DFT results

The (001) surface of MgZrRh (Pnma) (12.2 Å film) was studied in HSE06 hybrid DFT (remark: doubtful: it includes the strain energy of another functional's geometry), where its specific surface energy equals 1.91 J/m². the hexagonal diiron silicide(10-10) surface (P-62m, no. 189) (16.7 Å thick film) was studied in PET-OMat-S (machine-learned potential), where its specific surface energy equals 2.18 J/m². The (11-20) surface of RbLuO2 (P63/mmc) (6.8 Å film) was studied in r2SCAN+D3(BJ), where its specific surface energy equals 1.15 J/m². Within DFT (PBEsol), the (010) surface of RbCo3O6 (C2/m) (4.2 Å film) is found to have a specific surface energy of 1.21 J/m². Within HSE06 hybrid DFT, the rhombohedral Se2Y3(10-11) surface (R-3c, no. 167) (8.5 Å thick film) (remark: doubtful: it includes the strain energy of another functional's geometry) is found to have a specific surface energy of 0.85 J/m². The (101) surface of AcZnAsO (P4/nmm) (11.3 Å film) was studied in BEEF-vdW (remark: doubtful: it includes the strain energy of another functional's geometry), where its specific surface energy equals 0.76 J/m². the cubic AuCaLaZn(110) surface (F-43m, no. 216) (10.3 Å thick film) was studied in PET-OMAD-S (machine-learned potential), where its specific surface energy equals 0.70 J/m². the rhombohedral AuClCsRb(11-20) surface (R3m, no. 160) (12.0 Å thick film) was studied in DFT (PBEsol), where its specific surface energy equals 0.20 J/m². Within r2SCAN+D3(BJ)-ATM, the (110) surface of NbRuCu (I4mm) (4.6 Å film) is found to have a specific surface energy of 2.35 J/m². Within DFT (PBEsol), the orthorhombic Hf5Zn(010) surface (Cmmm, no. 65) (12.9 Å thick film) is found to have a specific surface energy of 2.11 J/m². the cubic CrGa2Ir(110) surface (Fm-3m, no. 225) (10.7 Å thick film) was studied in MS-B86bl (remark: doubtful: it includes the strain energy of another functional's geometry), where its specific surface energy equals 1.14 J/m². the hexagonal Sb2SnTi6(10-10) surface (P-62m, no. 189) (6.2 Å thick film) was studied in DFT-LDA (remark: doubtful: it includes the strain energy of another functional's geometry), where its specific surface energy equals 1.79 J/m². the tetragonal DyGe2Mn2(100) surface (I4/mmm, no. 139) (3.9 Å thick film) was studied in DFT (PBEsol), where its specific surface energy equals 1.80 J/m². the hexagonal tricopper silicide(0001) surface (P6_3/mmc, no. 194) (8.1 Å thick film) was studied in DFT-LDA (remark: doubtful: it includes the strain energy of another functional's geometry), where its specific surface energy equals 1.46 J/m². Within SevenNet-l3i5+D3(BJ) (machine-learned potential), the hexagonal lutetium scandium oxide(11-20) surface (P6_3/mmc, no. 194) (3.5 Å thick film) is found to have a specific surface energy of 1.31 J/m². Within MACE-MPA-0+D3(BJ) (machine-learned potential), the double perovskite Ca2O6SbSc(010) surface (5.6 Å thick film) is found to have a specific surface energy of 1.63 J/m². The (100) surface of Nb2WTiO8 (Cmmm) (3.4 Å film) was studied in r2SCAN+D3(BJ)-ATM (remark: doubtful: it includes the strain energy of another functional's geometry), where its specific surface energy equals 1.54 J/m². Within r2SCAN meta-GGA, the monoclinic MoW5(100) surface (C2/m, no. 12) (9.5 Å thick film) is found to have a specific surface energy of 4.35 J/m². the tetragonal CrNa3O4(100) surface (I-42m, no. 121) (10.0 Å thick film) was studied in DFT (PBEsol), where its specific surface energy equals 0.61 J/m². The (100) surface of Pd4AuIn (C2/m) (4.2 Å film) was studied in PET-MAD-S 1.6 (machine-learned potential), where its specific surface energy equals 1.63 J/m². Within DFT (PBEsol), the cubic holmium dodecaboride(001) surface (Fm-3m, no. 225) (7.4 Å thick film) is found to have a specific surface energy of 3.81 J/m². Within SevenNet-l3i5 (machine-learned potential), the (10-11) surface of YZr3 (P63/mmc) (7.7 Å film) is found to have a specific surface energy of 0.87 J/m². Within DFT (PBEsol), the rhombohedral InSrZn2(11-20) surface (R3m, no. 160) (8.8 Å thick film) is found to have a specific surface energy of 0.78 J/m². Within r2SCAN+SOC, the (110) surface of ZrPtZn2 (F-43m) (8.9 Å film) is found to have a specific surface energy of 1.52 J/m².